Simulation summary

C26H36N4O8Zn (space group P-1) / r2SCAN+rVV10 shifted to the HSE06 gap / RI (long-wavelength limit): 1.69 / high-frequency dielectric constant: 2.87 / refractive index at 589 nm: 1.72 / long-wavelength birefringence: 0.195 / birefringence value (Δn) at λ = 589 nm: 0.218 / Abbe number: 30
orthorhombic Ba2Nd2Fe4O11 (space group Cmmm, #65) / r2SCAN+U shifted to the HSE06 gap / RI (long-wavelength limit): 2.20 / high-frequency dielectric constant: 4.83 / refractive index at 589 nm: 2.28 / long-wavelength birefringence: 0.023 / birefringence value (Δn) at λ = 589 nm: 0.027 / Abbe number: 18
trigonal PbMnVCl6 (space group P-31c, #163) / r2SCAN+U+rVV10 shifted to the HSE06 gap / RI (long-wavelength limit): 1.94 / high-frequency dielectric constant: 3.76 / refractive index at 589 nm: 2.00 / long-wavelength birefringence: 0.001 / birefringence value (Δn) at λ = 589 nm: 0.005 / Abbe number: 22
orthorhombic Ca2NiCoN2 (space group Pmmm, #47) / r2SCAN shifted to the HSE06 gap / RI (long-wavelength limit): 4.71 / high-frequency dielectric constant: 22.1 / refractive index at 589 nm: 2.24 / long-wavelength birefringence: 2.816 / birefringence value (Δn) at λ = 589 nm: 2.916 / direct optical absorption onset E_onset at 1 μm⁻¹: 0.82 eV
monoclinic Ba4Bi2S (space group C2/m, #12) / r2SCAN+rVV10 shifted to the HSE06 gap / RI (long-wavelength limit): 3.12 / high-frequency dielectric constant: 9.76 / refractive index at 589 nm: 3.30 / long-wavelength birefringence: 0.362 / birefringence value (Δn) at λ = 589 nm: 0.538 / direct optical absorption onset E_onset at 1 μm⁻¹: 0.96 eV
monoclinic Fe6OF11 (space group Cm, #8) / r2SCAN+U shifted to the HSE06 gap / RI (long-wavelength limit): 1.65 / high-frequency dielectric constant: 2.73 / refractive index at 589 nm: 1.78 / long-wavelength birefringence: 0.127 / birefringence value (Δn) at λ = 589 nm: 0.345 / direct optical absorption onset E_onset at 1 μm⁻¹: 2.10 eV
monoclinic KC6OF5·2H2O (space group C2/c, #15) / r2SCAN+rVV10 shifted to the HSE06 gap / RI (long-wavelength limit): 1.61 / high-frequency dielectric constant: 2.59 / refractive index at 589 nm: 1.64 / long-wavelength birefringence: 0.300 / birefringence value (Δn) at λ = 589 nm: 0.335 / Abbe number: 28
monoclinic CaLa2FeO6 (space group C2/m, #12) / r2SCAN+U shifted to the HSE06 gap / RI (long-wavelength limit): 2.21 / high-frequency dielectric constant: 4.89 / refractive index at 589 nm: 2.34 / long-wavelength birefringence: 0.246 / birefringence value (Δn) at λ = 589 nm: 0.339 / direct optical absorption onset E_onset at 1 μm⁻¹: 2.42 eV
orthorhombic YCmZr2O7 (space group Imma, #74) / r2SCAN shifted to the HSE06 gap / RI (long-wavelength limit): 2.03 / high-frequency dielectric constant: 4.13 / refractive index at 589 nm: 2.07 / long-wavelength birefringence: 0.004 / birefringence value (Δn) at λ = 589 nm: 0.004 / Abbe number: 41
tetragonal KTl(HF2)2 (space group I422, #97) / r2SCAN shifted to the HSE06 gap / RI (long-wavelength limit): 1.57 / high-frequency dielectric constant: 2.48 / refractive index at 589 nm: 1.59 / long-wavelength birefringence: 0.009 / birefringence value (Δn) at λ = 589 nm: 0.009 / Abbe number: 41
tetragonal NaCa2SbO (space group P4/mmm, #123) / r2SCAN shifted to the HSE06 gap / RI (long-wavelength limit): 2.63 / high-frequency dielectric constant: 6.92 / refractive index at 589 nm: 2.88 / long-wavelength birefringence: 0.271 / birefringence value (Δn) at λ = 589 nm: 0.167 / direct optical absorption onset E_onset at 1 μm⁻¹: 1.38 eV
triclinic BaFeBP2O9 (space group P-1, #2) / r2SCAN+U shifted to the HSE06 gap / RI (long-wavelength limit): 1.73 / high-frequency dielectric constant: 2.98 / refractive index at 589 nm: 1.76 / long-wavelength birefringence: 0.094 / birefringence value (Δn) at λ = 589 nm: 0.118 / Abbe number: 33
rhombohedral K2Sn2O3 / r2SCAN shifted to the HSE06 gap / RI (long-wavelength limit): 2.13 / high-frequency dielectric constant: 4.52 / refractive index at 589 nm: 2.36 / long-wavelength birefringence: 0.181 / birefringence value (Δn) at λ = 589 nm: 0.334 / direct optical absorption onset E_onset at 1 μm⁻¹: 1.75 eV
cubic LiAg3HfTe4 (space group P-43m, #215) / r2SCAN+rVV10 shifted to the HSE06 gap / RI (long-wavelength limit): 2.65 / high-frequency dielectric constant: 7.02 / refractive index at 589 nm: 2.95 / direct optical absorption onset E_onset at 1 μm⁻¹: 2.73 eV / theoretical energy difference ΔE (absorption onset minus band gap): 0.39 eV / direct optical absorption onset E_onset at 10 μm⁻¹: 2.98 eV
rhombohedral NiTeF6 (space group R-3, #148) / r2SCAN+U shifted to the HSE06 gap / RI (long-wavelength limit): 1.71 / high-frequency dielectric constant: 2.93 / refractive index at 589 nm: 1.75 / long-wavelength birefringence: 0.012 / birefringence value (Δn) at λ = 589 nm: 0.013 / Abbe number: 26
CsK2As (space group Fm-3m) / r2SCAN+rVV10 shifted to the HSE06 gap / RI (long-wavelength limit): 2.53 / high-frequency dielectric constant: 6.42 / refractive index at 589 nm: 3.24 / direct optical absorption onset E_onset at 1 μm⁻¹: 1.77 eV / theoretical energy difference ΔE (absorption onset minus band gap): 0.03 eV / direct optical absorption onset E_onset at 10 μm⁻¹: 2.08 eV
orthorhombic Ca3FeCl8 (space group C222, #21) / r2SCAN+U+rVV10 shifted to the HSE06 gap / RI (long-wavelength limit): 1.69 / high-frequency dielectric constant: 2.85 / refractive index at 589 nm: 1.71 / long-wavelength birefringence: 0.020 / birefringence value (Δn) at λ = 589 nm: 0.022 / Abbe number: 40
Sr2SiTe2S2 (space group P21/m) / r2SCAN+rVV10 shifted to the HSE06 gap / RI (long-wavelength limit): 2.46 / high-frequency dielectric constant: 6.07 / refractive index at 589 nm: 2.65 / long-wavelength birefringence: 0.211 / birefringence value (Δn) at λ = 589 nm: 0.313 / direct optical absorption onset E_onset at 1 μm⁻¹: 2.84 eV
monoclinic C4H7BF2N2O2 (space group P2_1/c, #14) / r2SCAN+rVV10 shifted to the HSE06 gap / RI (long-wavelength limit): 1.63 / high-frequency dielectric constant: 2.66 / refractive index at 589 nm: 1.67 / long-wavelength birefringence: 0.359 / birefringence value (Δn) at λ = 589 nm: 0.428 / Abbe number: 21
monoclinic Nb3Se5Cl7 (space group P2_1/m, #11) / r2SCAN+rVV10 shifted to the HSE06 gap / RI (long-wavelength limit): 2.46 / high-frequency dielectric constant: 6.06 / refractive index at 589 nm: 2.69 / long-wavelength birefringence: 0.182 / birefringence value (Δn) at λ = 589 nm: 0.286 / direct optical absorption onset E_onset at 1 μm⁻¹: 2.44 eV
triclinic SiSCl (space group P-1, #2) / r2SCAN+rVV10 shifted to the HSE06 gap / RI (long-wavelength limit): 1.93 / high-frequency dielectric constant: 3.73 / refractive index at 589 nm: 1.98 / long-wavelength birefringence: 0.179 / birefringence value (Δn) at λ = 589 nm: 0.196 / Abbe number: 27
Sr2BiRhO6 (space group C2/m) / r2SCAN shifted to the HSE06 gap / RI (long-wavelength limit): 3.17 / high-frequency dielectric constant: 10.0 / refractive index at 589 nm: 3.15 / long-wavelength birefringence: 0.289 / birefringence value (Δn) at λ = 589 nm: 0.928 / direct optical absorption onset E_onset at 1 μm⁻¹: 1.38 eV
monoclinic MnGaIrO6 (space group C2/c, #15) / r2SCAN+U shifted to the HSE06 gap / RI (long-wavelength limit): 3.48 / high-frequency dielectric constant: 12.1 / refractive index at 589 nm: 3.04 / long-wavelength birefringence: 0.474 / birefringence value (Δn) at λ = 589 nm: 0.953 / direct optical absorption onset E_onset at 1 μm⁻¹: 1.13 eV
trigonal Cs3BaPb2Cl9 (space group P-3m1, #164) / r2SCAN+rVV10 shifted to the HSE06 gap / RI (long-wavelength limit): 1.76 / high-frequency dielectric constant: 3.09 / refractive index at 589 nm: 1.81 / long-wavelength birefringence: 0.008 / birefringence value (Δn) at λ = 589 nm: 0.009 / Abbe number: 22
monoclinic Ca2CrO3(PO4) (space group Cm, #8) / r2SCAN+U shifted to the HSE06 gap / RI (long-wavelength limit): 1.79 / high-frequency dielectric constant: 3.19 / refractive index at 589 nm: 1.83 / long-wavelength birefringence: 0.069 / birefringence value (Δn) at λ = 589 nm: 0.080 / direct optical absorption onset E_onset at 1 μm⁻¹: 2.53 eV
monoclinic RbVS2 (space group C2/c, #15) / r2SCAN+rVV10 shifted to the HSE06 gap / RI (long-wavelength limit): 2.31 / high-frequency dielectric constant: 5.32 / refractive index at 589 nm: 3.44 / long-wavelength birefringence: 0.799 / birefringence value (Δn) at λ = 589 nm: 2.939 / direct optical absorption onset E_onset at 1 μm⁻¹: 2.02 eV
CsLiNpBr5 (space group P-1) / r2SCAN+rVV10 shifted to the HSE06 gap / RI (long-wavelength limit): 1.76 / high-frequency dielectric constant: 3.08 / refractive index at 589 nm: 1.79 / long-wavelength birefringence: 0.039 / birefringence value (Δn) at λ = 589 nm: 0.043 / Abbe number: 34
orthorhombic Cs8Sb2Se (space group Immm, #71) / r2SCAN+rVV10 shifted to the HSE06 gap / RI (long-wavelength limit): 2.44 / high-frequency dielectric constant: 5.97 / refractive index at 589 nm: 3.26 / long-wavelength birefringence: 0.107 / birefringence value (Δn) at λ = 589 nm: 1.001 / direct optical absorption onset E_onset at 1 μm⁻¹: 1.56 eV
monoclinic Na2Ag2CaCl6 (space group C2/m, #12) / r2SCAN+rVV10 shifted to the HSE06 gap / RI (long-wavelength limit): 1.75 / high-frequency dielectric constant: 3.08 / refractive index at 589 nm: 1.78 / long-wavelength birefringence: 0.006 / birefringence value (Δn) at λ = 589 nm: 0.007 / Abbe number: 42
monoclinic Al2O3 (space group P2_1/c, #14) / r2SCAN shifted to the HSE06 gap / RI (long-wavelength limit): 1.64 / high-frequency dielectric constant: 2.68 / refractive index at 589 nm: 1.65 / long-wavelength birefringence: 0.026 / birefringence value (Δn) at λ = 589 nm: 0.027 / Abbe number: 72; vs experiment: Al2O3 (phase not stated): electronic permittivity = 3.1 (square of refractive index); Al2O3 (sapphire, R-3c): refractive index = 1.769 (at 589.3 nm, 293 K), size of the birefringence = 0.0081 (single crystal, at 600 nm)
Tl2PaNp2Se6 (space group C2/m) / r2SCAN+rVV10 shifted to the HSE06 gap / RI (long-wavelength limit): 2.58 / high-frequency dielectric constant: 6.64 / refractive index at 589 nm: 3.11 / long-wavelength birefringence: 0.252 / birefringence value (Δn) at λ = 589 nm: 0.788 / direct optical absorption onset E_onset at 1 μm⁻¹: 2.07 eV
CsPBr3 (space group P-1) / r2SCAN+rVV10 shifted to the HSE06 gap / RI (long-wavelength limit): 1.99 / high-frequency dielectric constant: 3.96 / refractive index at 589 nm: 2.10 / long-wavelength birefringence: 0.330 / birefringence value (Δn) at λ = 589 nm: 0.446 / direct optical absorption onset E_onset at 1 μm⁻¹: 2.65 eV